Calculated properties

CoWMo6 (space group C2/m, monoclinic) by DFT-PBEsol (remark: not the ground state) => density of states within about 0.4 eV of the Fermi level 0.847 states/eV per atom, spin polarisation near the Fermi level -10.04 %, shear modulus (Hill average) 115.6 GPa, Young's modulus (Hill average) 303.6 GPa, highest zone-centre vibration of the computed cell 267.7 cm⁻¹, largest spin moment on one atom 1.375 μB
Y6InBiCO (space group F-43m, cubic) by HSE12 => density of states within about 0.4 eV of the Fermi level 0.479 states/eV per atom, shear modulus (Hill average) 53.33 GPa, Young's modulus (Hill average) 132.2 GPa, highest zone-centre vibration of the computed cell 464.1 cm⁻¹, energy of mixing from Y6InBiO2 and Y6InBiC2 in the Fm-3m structure -27.89 meV/atom, Poisson's ratio (Hill average) 0.239
ordered Zr0.5Ti2.5ZnIn2 (space group I4mm, tetragonal) by r²SCAN+SOC => density of states within about 0.4 eV of the Fermi level 0.827 states/eV per atom, energy of mixing from Zr3ZnIn2 and Ti3ZnIn2 in the P4/mmm structure 6.121 meV/atom
fluorite-type PtSn2 (space group Fm-3m) by LAK (remark: doubtful) => density of states within about 0.4 eV of the Fermi level 0.356 states/eV per atom
ordered HfTa0.5Nb0.5S2Se2 (space group C2/m, monoclinic) by vdW-DF => density of states within about 0.4 eV of the Fermi level 0.431 states/eV per atom
Ti2Bi5Se12 (space group C2/m, monoclinic) by DFT (LDA) => density of states within about 0.4 eV of the Fermi level 0.333 states/eV per atom
TiCrC (space group P4/nmm) by DFT-PBEsol => density of states within about 0.4 eV of the Fermi level 0.344 states/eV per atom, highest zone-centre vibration of the computed cell 683.7 cm⁻¹
IrPdO4 (space group Cmmm, orthorhombic) by DFT-HSE06 => density of states within about 0.4 eV of the Fermi level 0.128 states/eV per atom, spin polarisation near the Fermi level -17.60 %, largest spin moment on one atom 0.582 μB
MnInSn (space group Pmmm, orthorhombic) by DFT (LDA) => density of states within about 0.4 eV of the Fermi level 0.794 states/eV per atom, largest spin moment on one atom 2.182 μB
PdAu (space group R-3m, rhombohedral) by HISS => density of states within about 0.4 eV of the Fermi level 0.423 states/eV per atom
V3Ta2MoC6 (space group P4mm) by DFT-PBEsol => density of states within about 0.4 eV of the Fermi level 0.488 states/eV per atom, shear modulus (Hill average) 213.2 GPa, Young's modulus (Hill average) 524.7 GPa, elastic constant C11 628.0 GPa, elastic constant C12 252.4 GPa, elastic constant C13 123.3 GPa
HfTaGe (space group P4/nmm) by AM05 => density of states within about 0.4 eV of the Fermi level 0.390 states/eV per atom